Computed values

RPBE//r2SCAN+rVV10 gives the reaction Zr* + SiBr4(g) → [1 Si in Zr's place]* + ZrBr4(g) at a top Zr atom (originally bonded to 6 O) on bare monoclinic ZrO2(-111) (1.33 nm² cell) (remark: not checked against measurements) a conversion energy ΔE_conv of 0.21 eV. ωB97M-V//r2SCAN+rVV10 gives the reaction Hf* + SnCl4(g) → [1 Sn in Hf's place]* + HfCl4(g) at a top Hf atom (originally bonded to 6 O) on bare (-111) surface of monoclinic HfO2 (surface area of 1.31 nm² per cell) (remark: not checked against measurements) a conversion energy ΔE_conv of 2.02 eV.